DFT results

According to r²SCAN-D4/SMD//B3LYP-D4, H$_2$SO$_4$-assisted hydrolysis of the Si–O bond in the SiO$_2$ cluster model Si(OH)$_3$-OSiH$_3$ in aqueous solution (reactants plus 3 explicit H2O, preformed etchant complex conc. 1 M, associative mechanism) (remark: this method missed its lab check; in ωB97M-V/SMD it lies below a neighboring minimum, so is no barrier from that side) has a ΔG of TS2 vs. separated reactants (H transfer, 25 °C) of 64.9 kJ mol⁻¹ and a relative Gibbs energy of TS3 (Si-O scission, 25 °C, separated reactants = 0) of 70.0 kJ mol⁻¹.
At the DLPNO-CCSD(T)/CBS//B3LYP-D4 plus ωB97M-V/SMD solvation level, the aqueous-phase F⁻ attack that cleaves the Si–N bond of the SiN_x model cluster Si(NHSiH$_3$)$_3$-NH$_2$ (3 additional explicit H₂O, etchant at 1 mol L⁻¹, associative reaction path) (remark: this method missed its lab check; in ωB97M-V/SMD it lies below a neighboring minimum, so is no barrier from that side) shows a ΔG of TS2 vs. separated reactants (H transfer, 25 °C) of 42.8 kJ mol⁻¹.
At the ωB97M-V/SMD//B3LYP-D4 level, the aqueous cleavage of the Si-O bond of Si(CH2Cl)(OH)2-OSiH3 (a cluster model of a low-k film or a silane's monolayer) by HF with H3O⁺ (reactants plus 3 explicit H2O, preformed etchant complex conc. 1 M, associative mechanism) (remark: this method missed its lab check; in ωB97M-V/SMD it lies below a neighboring minimum, so is no barrier from that side) shows a ΔG of TS2 vs. separated reactants (H transfer, 25 °C) of 41.3 kJ mol⁻¹.
According to ωB97M-V/C-PCM//B3LYP-D4, acid hydrolysis of the Si–N bond in SiH(NH$_2$)$_2$-NHSiH$_3$ (a cluster model of H-rich nitride or polysilazane) by H$_3$O⁺ in aqueous solution (3 additional explicit H₂O, etchant at 1 mol L⁻¹, associative reaction path) (remark: this method missed its lab check; in ωB97M-V/SMD it lies below a neighboring minimum, so is no barrier from that side) has a ΔG of TS2 vs. separated reactants (H transfer, 25 °C) of -19.9 kJ mol⁻¹ and a Gibbs free energy of TS3 (2 H transfers) relative to the separated reactants at 25 °C of -11.2 kJ mol⁻¹.